DFT results

formula	space group	method	ΔEf [eV atom⁻¹]
triclinic Cs3Cu4HgS8O32	P1, No. 1	r2SCAN+U	-1.41
trigonal AlSrGeH	P3m1, No. 156	r2SCAN+rVV10	-0.63